Calculated properties

ZnAuY2 (space group P4/mmm, No. 123) by r2SCAN meta-GGA → shear modulus 38.1 GPa, Young's modulus 98.8 GPa, Poisson ratio 0.30, density 8.01 g/cm³, hydrostatic bulk modulus 80.5 GPa, universal anisotropy index 0.17
Ga2HgCsBr8 (space group R-3, No. 148) by HSE06 hybrid DFT → computed band gap 0.93 eV
LuCuO2 (space group R-3m) by r2SCAN meta-GGA → distance to the next valence band 0.28 eV
Cu2AgBr6 (space group C2/c, No. 15) by r²SCAN+U+rVV10 → magnetisation 0.049 T, spin polarisation at Fermi level -90 %
Ta2CaRb2O7 (space group I4/mmm, No. 139) by r2SCAN meta-GGA → field gradient Vzz (Rb) 3.25 ×10²¹ V/m², field gradient's asymmetry (Rb) 0.00, quadrupole coupling size (Rb) 10.5 MHz, highest NQR line (Rb) 5.25 MHz, field gradient Vzz (Ca) 0.23 ×10²¹ V/m², field gradient's asymmetry (Ca) 0.00
NiAgF4 (space group Cmmm, No. 65) by r²SCAN+U → site moments (Ag) -0.54 μB, site moments (Ni) 1.67 μB
CdHg2Am (space group Fm-3m, No. 225) by r2SCAN meta-GGA → energy of formation -0.38 eV per atom
HfNbAu (space group P4/nmm) by r2SCAN meta-GGA (remark: metallic, and in good metals electrons carry most of the heat) → bulk over shear modulus 2.80, longitudinal sound speed 4.13 km/s, transverse sound speed 2.03 km/s, mean sound speed 2.28 km/s, Debye temperature 255 K, minimum lattice thermal conductivity 0.64 W/(m K)